{"compound": "Ga3RuSc3", "space_group": "C2/m", "method": "DFT-r2SCAN", "electric field gradient Vzz at Ru [×10²¹ V/m²]": -8.39, "ruthenium electric field gradient (EFG) asymmetry parameter": 0.80, "magnitude of the Ru quadrupole coupling constant [MHz]": 93.3, "highest NQR transition frequency for Ru [MHz]": 25.5}
{"compound": "CuZn4Al", "space_group": "Fmmm", "method": "DFT-r2SCAN", "bulk modulus B [GPa]": 91}
{"compound": "FrBrCl", "space_group": "I4/mmm", "method": "r2SCAN+rVV10", "energy above hull (E_hull) [meV/atom]": 23, "volumetric mass density [g/cm^3]": 4.50, "DFT+SOC formation energy [eV atom⁻¹]": -1.524}
{"compound": "spinel cadmium thioaluminate", "method": "DFT-r2SCAN", "ratio of bulk modulus to shear modulus": 2.44, "P-wave velocity VP [km s⁻¹]": 6.18, "S-wave velocity VS [km s⁻¹]": 3.18, "mean sound velocity vm [km s⁻¹]": 3.56, "Debye temp. [K]": 394, "minimum lattice thermal conductivity [W m⁻¹ K⁻¹]": 0.96}
{"compound": "SnMnAc2O6", "space_group": "C2/m", "method": "r2SCAN+U shifted to the HSE06 gap", "n(589 nm) for E ⊥ bc": 2.08, "index of refraction at 589 nm along a principal axis tilted 3° from b": 2.08, "RI at 589 nm (3° from the c axis)": 2.12}
{"compound": "Na3AsO3S", "space_group": "R3c", "method": "r2SCAN shifted to the HSE06 gap", "direct-transition absorption onset at α = 1 × 10⁴ cm⁻¹ [eV]": 5.11, "computed excess of the optical onset over the energy gap [eV]": 0.36, "direct-transition absorption onset at α = 10 × 10⁴ cm⁻¹ [eV]": 5.74, "optical absorption coefficient for vertical transitions at a wavelength of 589 nm [per μm]": 0.00, "maximum theoretical PV efficiency for a 0.5-micrometer-thick absorber (direct absorption only) [%]": 0.0}
{"compound": "Sn3La2", "space_group": "P4/mbm", "method": "DFT-r2SCAN", "average Bader volume per La atom [Å³]": 25.7, "average Bader volume per Sn atom [Å³]": 34.2}
{"compound": "C4H16N10O6Se", "space_group": "P-1", "method": "r2SCAN+rVV10", "effective mass of electrons at an angle of 7° to the crystallographic a axis [m0]": 0.93, "electron effective mass at 2° from the b axis [m0]": 1.2, "effective electron mass at 5° to the ab-plane normal [m0]": 6.5}
{"compound": "GaHf4Si", "space_group": "P4/mcc", "method": "DFT-r2SCAN", "cell volume per atom [A^3/atom]": 19.1}
{"compound": "BiSn2Y6Se3", "space_group": "C2/m", "method": "r2SCAN+rVV10", "unscreened plasma frequency [eV]": 3.06, "root mean square (RMS) electron velocity on the Fermi surface [×10⁵ m/s]": 6.52, "resistivity–mean free path product (ρλ) [×10⁻¹⁶ Ω m²]": 35.1, "minimum unscreened plasma frequency [eV]": 2.91, "maximum plasma frequency [eV]": 3.16, "ρ × λ (best axis) [×10⁻¹⁶ Ω m²]": 32.0}
{"compound": "In5PtRh4", "space_group": "P4/mmm", "method": "DFT-r2SCAN", "real part of the dielectric function at 633 nm": -1.1, "ε2 at 633 nm": 13}
{"compound": "CeLiCs2I6", "space_group": "Fm-3m", "method": "r2SCAN+U", "energy above hull (E_hull) [meV/atom]": 8, "volumetric mass density [g/cm^3]": 4.29}
{"compound": "GaInSe3", "space_group": "P21/m", "method": "r2SCAN+rVV10", "shortest Ga–Se distance [angstrom]": 2.36, "shortest In–Se distance [angstrom]": 2.68}
{"compound": "PtRhTi", "space_group": "P63/mmc", "method": "DFT-r2SCAN", "electric field gradient Vzz at Ti [×10²¹ V/m²]": 3.43, "titanium electric field gradient (EFG) asymmetry parameter": 0.00, "magnitude of the Ti quadrupole coupling constant [MHz]": 20.5, "highest NQR transition frequency for Ti [MHz]": 4.39, "electric field gradient Vzz at Rh [×10²¹ V/m²]": 7.60, "rhodium electric field gradient (EFG) asymmetry parameter": 0.00}
{"compound": "Mo4EuRb5O16", "space_group": "P2/m", "method": "r2SCAN shifted to the HSE06 gap", "long-wavelength index of refraction": 1.78, "high-frequency dielectric constant": 3.17, "refractive index at 589 nm": 1.81, "zero-frequency electronic birefringence Δn(0)": 0.035, "birefringence Δn at 589 nm": 0.040, "Abbe number": 32}
{"compound": "SnIr2Ba2", "space_group": "C2/c", "method": "DFT-r2SCAN", "imaginary dielectric function ε2 (interband only) at 0.5 eV": 30, "imaginary dielectric function ε2 (interband only) at 0.75 eV": 20, "imaginary dielectric function ε2 (interband only) at 1 eV": 18, "imaginary dielectric function ε2 (interband only) at 1.25 eV": 20, "imaginary dielectric function ε2 (interband only) at 1.5 eV": 17, "imaginary dielectric function ε2 (interband only) at 2 eV": 19}
{"compound": "NpCuPb2O8", "space_group": "C2/m", "method": "DFT-r2SCAN", "separation of the two highest valence bands in the VBM spin channel [eV]": 0.04}
{"compound": "VCr2Te4", "space_group": "Cm", "method": "DFT-r2SCAN", "V-site μ_spin magnitude (incl. SOC) [μ_B]": 2.32, "Te-site μ_spin magnitude (incl. SOC) [μ_B]": 0.19, "total spin moment M_spin with spin–orbit coupling (SOC) [μB per formula unit]": 9.07}
{"compound": "AlSbO3", "space_group": "P212121", "method": "r2SCAN+rVV10", "shortest Al–O distance [angstrom]": 1.70, "shortest Sb–O distance [angstrom]": 1.89}
{"compound": "C6H10Cl4N2Pt", "space_group": "P21/c", "method": "r2SCAN+rVV10 shifted to the HSE06 gap", "principal refractive index at 589 nm (32° from a)": 1.81, "refractive index n along [010] at λ = 589 nm": 1.87, "RI at 589 nm (18° from the c axis)": 1.89}
{"compound": "CaVP2O7", "space_group": "P-1", "method": "r2SCAN+U", "G-modulus [GPa]": 48.8, "modulus of elasticity in tension [GPa]": 122, "Poisson's ratio (μ)": 0.25, "volumetric mass density [g/cm^3]": 3.43, "bulk modulus of elasticity [GPa]": 75.7, "elastic anisotropy (universal index)": 1.1}
{"compound": "Bi2Mg2Ba", "space_group": "Fddd", "method": "r2SCAN+rVV10", "electron band mass [m0]": 0.30}
{"compound": "V2KSbO8", "space_group": "Pnma", "method": "DFT-r2SCAN", "average Bader volume per K atom [Å³]": 20.3, "average Bader volume per V atom [Å³]": 7.6, "average Bader volume per Sb atom [Å³]": 8.7, "average Bader volume per O atom [Å³]": 16.2}
{"compound": "Na2ZnB6O11", "space_group": "C2/c", "method": "r2SCAN + SOC", "spin splitting of the valence band [meV]": 0.00, "valence-band spin-splitting coefficient α [eV Å]": 0.00, "spin-orbit-induced spin splitting in the conduction band [meV]": 0.00, "linear spin-splitting coefficient of the conduction band [eV Å]": 0.00}